First-principles data

With r²SCAN+rVV10, we obtain for the reaction WF6 → WF5* + F* (dissociative adsorption) on bare (0001) face of low quartz (SiO2) terminated by siloxane groups (slab area 1.44 nm² per cell) (remark: another bond may react more easily; may be largely strain) a length of the new W-O bond in the product of 1.88 Å and a length of the new F-Si bond in the product of 1.58 Å.